## Mo₃ReS₈ (space group Pmm2, #25), neutral Mo-site vacancy (site 3 of 3), supercell of 24 atoms
TPSS results
average DOS within approximately ±0.4 eV of the Fermi level: 0.609 states/eV per atom

## SnCoO₂ (space group R3̄m, #166), Sb on the Sn site, on 1 of 7 sublattice sites
DFT (PBEsol) results
remark: doubtful
average DOS within approximately ±0.4 eV of the Fermi level: 0.340 states/eV per atom